| Crystal | Space group | Case | Method | Remark | Result | observed |
|---|---|---|---|---|---|---|
| Pb2Mg4I11Br | Pm | - | HSE06@PBE | - | calculated band-gap energy 3.02 eV | - |
| Si₃CGe₂ | Imm2 | (100) face, thickness t = 7.3 Å | PBEsol | doubtful: it includes the strain energy of another functional's geometry | γ_surf 1.12 J/m² | - |
| NaBi₃ | P6₃/mmc | - | PBEsol | - | volume per atom 29.3 Å³ per atom | - |
| rock-salt BaO | Fm-3m | (110) surface, 11.9 Å film | PBE | - | calculated E_g (direct) 1.722 eV | bulk BaO (NaCl type, Fm-3m): smallest direct gap = 3.98 eV (single crystal, 2 K, direct gap at X point) |
| zinc-blende ZnS | F-43m | (110) surface, 3.8 Å film | PBEsol | - | calculated E_g (direct) 2.823 eV | bulk ZnS (zincblende, F-43m): band gap = 3.66 eV (300 K, direct) |
| ordered Al₀.₁₂₅In₀.₁₂₅Ga₀.₇₅P₀.₂₅As₀.₇₅ | Cm | - | PW91 | doubtful: it includes the strain energy of another functional's geometry | formation enthalpy -0.34 eV/atom | - |
| scacchite (manganese(II) chloride) | - | freestanding sheet, 3 monolayers | rev-vdW-DF2 | not the ground state | net magnetic moment μ 1.67 μB per atom | - |
| TiNbGe₂ | Cmmm | - | PET-OMAD-S (machine-learned potential) | without LO-TO splitting | ω_max(Γ) 295 cm⁻¹ | - |
| Ga2AsP | Cm | - | LDA | doubtful: it includes the strain energy of another functional's geometry | formation enthalpy -0.34 eV/atom | - |
| Y2O3 | R-3c | (0001) surface, 5.1 Å film | PBE | - | ionization potential 3.34 eV | - |
| BiAlS₃ | P3m1 | freestanding sheet, 3 monolayers | MACE-MPA-0+D3(BJ) (machine-learned potential) | - | energy of cleavage 0.30 J/m² | - |
| MgSiTe₃ | R3m | freestanding sheet, 2 monolayers | LDA | - | calculated band-gap energy 0.00 eV | - |
| In3Al3SbP2As3 | P31m | - | PBE | doubtful | low-frequency dielectric constant 14.1 | - |
| ordered W₀.₅Mo₀.₅SSe | Pm | neutral antisite S on the Se sublattice (site 4 of 4), 24-atom supercell, referenced to the pure elements | r²SCAN+D3(BJ) | - | formation energy -0.50 eV | - |
| strontium sulfide | - | thin (001)-oriented layer, around 12 angstroms thick, outermost strontium swapped out for magnesium | PBE0@PBE | - | CBM depth below vacuum 3.69 eV | - |
| ordered BiSbS₀.₅Te₂.₅ | Pm | - | MACE-MPA-0+D3(BJ) (machine-learned potential) | - | volume per atom 31.7 Å³ per atom | - |